First-principles data

orthorhombic MoNb6HfN8 (#25), vanadium at the niobium position (site 3 of 6), on 1 of 12 sublattice sites; HSE06; density of electronic states g(E) within roughly 0.4 eV on either side of the Fermi level 0.164 states/eV per atom
Sr2Mn4SiGe3 (Amm2); PBEsol (remark: doubtful: it relaxed to a cell whose proportions differ from the given one's by over 8%); density of electronic states g(E) within roughly 0.4 eV on either side of the Fermi level 0.592 states/eV per atom; spin polarisation near the Fermi level -31.00 %; GH 56.53 GPa; Young's modulus (Voigt–Reuss–Hill average) 136.8 GPa; largest normal-mode wavenumber at the simulation cell's Brillouin-zone center 358.9 cm^-1; largest local magnetic moment (spin contribution) 2.119 μ_B
tetragonal RhRu3Y2Si4 (#115), neutral rhodium-on-ruthenium antisite (site 3 of 3), simulation box of 30 atoms; optPBE-vdW; density of electronic states g(E) within roughly 0.4 eV on either side of the Fermi level 0.437 states/eV per atom
tetragonal Al6Ag (#139), neutral vacancy on the aluminum sublattice (site 1 of 3), simulation box of 35 atoms; r2SCAN (remark: doubtful); density of electronic states g(E) within roughly 0.4 eV on either side of the Fermi level 0.307 states/eV per atom
hexagonal GaPtSr (#187), mercury at the gallium position, on 1 of 8 sublattice sites; PBEsol; density of electronic states g(E) within roughly 0.4 eV on either side of the Fermi level 0.570 states/eV per atom
tetragonal Pd12TaY3 (#123); SOGGA; density of electronic states g(E) within roughly 0.4 eV on either side of the Fermi level 0.347 states/eV per atom
orthorhombic GaAlPtRh2IrMn2 (#24); PBEsol; density of electronic states g(E) within roughly 0.4 eV on either side of the Fermi level 0.389 states/eV per atom; spin polarisation near the Fermi level 37.91 %; largest local magnetic moment (spin contribution) 3.619 μ_B; alloy formation enthalpy from the P-4m2 parent compounds Mn2IrRh2PtAl2 and Mn2IrRh2PtGa2 -0.769 meV per atom
monoclinic AlNi6Te2 (#8); r2SCAN; density of electronic states g(E) within roughly 0.4 eV on either side of the Fermi level 0.719 states/eV per atom